[ωB97X-D3(BJ)] the gas-phase ligand exchange MoO2I2 + TiCl4 → MoO2ClI + TiCl3I: R_Mo–I (reacting bond in reactant 1) = 2.57 Å, Mayer bond index for the Mo-I bond that reacts in the first reactant = 1.12, atomic charge of Mo in the first reactant from Hirshfeld population analysis = 0.75 e, length of the reacting Ti–Cl bond in the second reactant = 2.16 Å, Mayer bond order of the reacting Ti-Cl bond in the second reactant = 1.20, Hirshfeld partial charge on the Ti atom of the second reactant = 0.42 e